## Mn₂FeSi (manganese iron silicide) (F4̄3m, cubic), constrained to the Mn₂FeGe lattice
r2SCAN+rVV10 results
total magnetic moment per atom: 2.02 μB per atom

## Ge3 Si1 Sn4 (P3m1, trigonal)
PET-OMAD-S (machine-learned potential) results
remark: without LO-TO splitting
maximum zone-center phonon frequency (no LO-TO splitting): 344 1/cm